crystal; symmetry; case; theory; remark; me* [m_e]
Ga5Al3Se5S3; P3m1; at 6 GPa; GLLB-SC; doubtful; 0.54
SrPb2SnTe3S; No. 6; -1% axial strain in the [100] direction; HLE17; -; 0.36